Computed values

According to r²SCAN+rVV10, In1 Li1 O4 Pb1 (space group P4322, tetragonal) has a mean atomic volume of 13.4 Å³ per atom.
At the BEEF-vdW level, Mg1 Pd3 (space group I4/mmm, tetragonal) shows a mean atomic volume of 16.1 Å³ per atom.